Calculated properties

Task: estimate the PBEsol ΔSCF on r²SCAN+rVV10 geometries result for a surface Hf atom (bonded to 6 O, and to N of the adsorbate; 3.8 Å below the adsorbate-free surface's top heavy atom) beside intact adsorbed benzotriazole on a-HfO2 with OH coverage of 6.7 nm⁻² (coverage 0.84 × 10¹⁴ cm⁻²) (remark: its lab check passed, but had no case like this; one small patch, and a learned potential made the glass; its calibration, in a metal, may not carry over; less sure for a transition metal in a compound).
Answer: core-level Hf 4f7/2 binding energy (from the vacuum level of the adsorbate-free surface, calibrated to one measured line) 19.94 eV